First-principles data

Ta$_{2}$Hf$_{2}$TeS$_{3}$Se$_{4}$ [Cm, no. 8]; vdW-DF3-opt2 (remark: doubtful: it includes the strain energy of another functional's geometry); ΔE$_{mix}$ vs. P2/m HfTaS$_{2}$Se$_{2}$ and P2/m HfTaTe$_{2}$Se$_{2}$ 5.610 meV/atom